Calculated properties

At the rev-vdW-DF2 level, the band of the skeletal bend at N bonded to two C and Si (mixed with the torsion of CH3 bonded to C; skeletal bend at CH2 bonded to C and N; the lower in wavenumber of 2 such; one mode per cell) at the reacting site before the step O-H* + O-SiH2(NEt2)* → (O)2SiH2* + HNEt2 (earlier: SiH2(NEt2)2 binds at O-H and loses NEt2 as HNEt2) on amorphous InGaZnO4 with 6.9 OH per nm² (1.2 nm² cell) (remark: such values missed their lab check in r2SCAN+rVV10; one small patch, and a learned potential made the glass) shows a harmonic frequency of 301 cm⁻¹.
At the r2SCAN level, an O atom (bonded to 1 In and 3 Ga; 2.49 Å from the defect) at an O vacancy holding two H (charge 0; as two H on metals; the missing O was bonded to 1 In and 2 Ga; nearest metals Ga at 2.0 Å, Ga at 2.2 Å, In at 2.3 Å, Ga at 2.8 Å and Ga at 3.5 Å) in amorphous In-Ga-O with In:Ga = 1:2 (remark: not checked against measurements; a learned potential made the glass; with the core hole its sign may differ) shows an O 1s XPS binding energy shift (initial-state approximation) referenced to the mean of all O sites in the defect-free film of 0.44 eV and an O 1s binding energy shift in the initial-state approximation, relative to the same atom without the defect of -0.14 eV.
According to HSE06, the W–Y complex (W$_{\mathrm{Hf}}$–Y$_{\mathrm{Hf}}$) in baddeleyite-type hafnium oxide (in its lowest form at each charge) (remark: the supercell may bias an open shell's anisotropy; not checked against measurements) has a thermodynamic transition level ε(0/-1) relative to the valence band maximum at a hydrostatic volumetric strain of -1.5% of 3.768 eV, a thermodynamic transition level ε(0/-1) relative to the valence band maximum at a hydrostatic volumetric strain of +1.5% of 3.675 eV, a (0/-1) charge transition level above the VBM at -2% biaxial strain in the (001) plane of 3.906 eV, a (0/-1) charge transition level above the VBM at +2% biaxial strain in the (001) plane of 3.580 eV, a CTL (0/-1) referenced to the valence band edge at -1% strain, uniaxial loading along [100] of 3.768 eV and a CTL (0/-1) referenced to the valence band edge at +1% strain, uniaxial loading along [100] of 3.656 eV.
According to harmonic transition-state theory on rev-vdW-DF2, the reaction Hf(NH)F2* + H* → Hf(NH)F* + HF* on Hf/N-terminated HfN(100) (remark: this method missed its lab check on barriers; freeing the products takes more than this barrier; a lower minimum lies just before the saddle; a reactant or product has no intact minimum) has a lg(k$_{f}$/s⁻¹) at 200 °C, site-normalised, unit coverages of -16.1, a lg(k$_{f}$/s⁻¹) at 300 °C, site-normalised, unit coverages of -11.0 and a lg(k$_{f}$/s⁻¹) at 400 °C, site-normalised, unit coverages of -7.4.